First-principles data

| compound | system | functional | remark | result |
|---|---|---|---|---|
| gaseous Ru(CO)4(PH3)⁻ | doublet, anion of: tetracarbonyl(phosphine)ruthenium | ωB97X-D3(BJ) | the ion is at best metastable | highest Hirshfeld spin population on one carbonyl ligand 0.64; phosphine ligand Hirshfeld spin population 0.07 |
| gaseous W(CO)3(NH3)⁺ | doublet, cation of: amminetricarbonyltungsten | ωB97X-D3(BJ) | - | highest Hirshfeld spin population on one carbonyl ligand 0.14; Hirshfeld spin population on the NH3 ligand 0.03 |
| gaseous Mo(CO)4(PH3)⁻ | doublet, anion of: tetracarbonyl(phosphine)molybdenum | ωB97X-D3(BJ) | - | highest Hirshfeld spin population on one carbonyl ligand 0.23; phosphine ligand Hirshfeld spin population 0.10 |
| gaseous W(CO)4(CNMe)⁺ | doublet, cation of: tetracarbonyl(methyl isocyanide)tungsten | ωB97X-D3(BJ) | - | highest Hirshfeld spin population on one carbonyl ligand 0.17; Hirshfeld spin population on the methyl isocyanide ligand 0.06 |
| gaseous Ni(CO)3(NH3)⁺ | doublet, cation of: amminetricarbonylnickel | ωB97X-D3(BJ) | - | highest Hirshfeld spin population on one carbonyl ligand 0.03; Hirshfeld spin population on the NH3 ligand 0.03 |
| gaseous IrI(CO)3⁻ | doublet, anion of: tricarbonyliodoiridium | ωB97X-D3(BJ) | - | highest Hirshfeld spin population on one carbonyl ligand 0.20 |